Within rev-vdW-DF2 with spin-orbit coupling, a stack of MoSe2, WSe2 and WSe2 (bottom to top) in AbA BaB CbC stacking (site order bottom to top, uppercase = anion, coherently strained layers) (remark: not checked against measurements) is found to have a share of the conduction band minimum on layer 2 from the bottom of 40 % and a share of the conduction band minimum on layer 3 from the bottom of 20 %. the AbA-BaB-AcA configuration of a MoS2-MoS2-WS2 heterostack (bottom → top) (site order bottom to top, uppercase = anion, coherently strained layers) was studied in r2SCAN+rVV10 (remark: not checked against measurements), where its share of the conduction band minimum on layer 2 from the bottom equals 100 % and its share of the conduction band minimum on layer 3 from the bottom equals 0.00 %.